Simulation summary

compound & symmetry & functional & result \\
\hline
Ga$_2$AuAgO$_4$ & C2 & MGGAC & orientationally averaged effective hole mass (harmonic average) 0.985 m_e \\
Ga$_2$Al$_2$InSb$_5$ & Cc & PET-OMat-S (machine-learned potential) & formation energy -0.13 eV per atom \\